Simulation summary

Ag9Cu8Ga21O36 in P-3m1, No. 164, wavelength: 950, thickness: 10
functional: GGA-PBEsol
absolute reflectance anisotropy between polarizations at 950 nm: 31 points
average C_abs/V of a small sphere in water (λ = 400–700 nm): 4.2 μm² per μm³
average C_abs/V of a small sphere in water (λ = 700–1350 nm): 28.0 μm² per μm³
average interband ε_2 from 800 to 2500 nm: 7.6